Q: What does LDA give for ordered AlP0.2Sb0.8 in R3m, No. 160 (pressurized to 3 GPa)?
A: The atomic volume is 26 Å^3/atom.